TASK predicts that a sheet of CaCdI4 (C2/m) (2 layers) has a calculated lowest direct band-gap energy E$_{dir}$ of 3.825 eV.

WC gives the (100) surface plane of Zn$_3$BeSe$_4$ (I$\bar{4}$2m) (13.8 Å film) a calculated lowest direct band-gap energy E$_{dir}$ of 0.989 eV.

HSE06 gives the (101) surface plane of Ti$_2$Y$_2$O$_5$S$_2$ (I4/mmm) (11.1 Å film) a calculated lowest direct band-gap energy E$_{dir}$ of 2.130 eV. When bulk Ti2Y2O5S2 (I4/mmm) is measured, the band gap is 1.9 eV.

PBEsol+D3 gives an isolated sheet of SbAsTe$_3$ (Pnma) (1 layer) a calculated lowest direct band-gap energy E$_{dir}$ of 0.968 eV.

HISS gives the (010) surface of MgPb2SSe2 (Imm2) (5.9 Å film) a calculated lowest direct band-gap energy E$_{dir}$ of 2.452 eV.

HSE12+SOC gives the (010) surface plane of AuAg$_3$S$_2$ (Ibam) (6.3 Å film) a calculated lowest direct band-gap energy E$_{dir}$ of 3.437 eV.

HSE06+D3(BJ) gives an isolated sheet of SbAt$_3$ (R$\bar{3}$) (2 layers) a calculated lowest direct band-gap energy E$_{dir}$ of 2.103 eV and a m$_h$* (harmonic average over directions) of 1.360 m_e.

PBEsol gives the (11$\bar{2}$0) surface plane of AlYCO (P6$_3$mc) (8.6 Å film) a calculated lowest direct band-gap energy E$_{dir}$ of 1.248 eV.

GW (G₀W₀@PBEsol) gives BaLi$_4$As$_2$ (R$\bar{3}$m) a calculated lowest direct band-gap energy E$_{dir}$ of 1.735 eV.

GAM predicts that the (100) surface of Rb5H3Cl2 (C2/m) (6.2 Å film) has a calculated lowest direct band-gap energy E$_{dir}$ of 2.449 eV.

HSE06 predicts that the (110) surface plane of ZrPbF$_6$ (Cmme) (9.3 Å film) has a calculated lowest direct band-gap energy E$_{dir}$ of 6.801 eV.

HSE06 gives In$_2$NaI$_3$ (Immm) a calculated lowest direct band-gap energy E$_{dir}$ of 2.539 eV.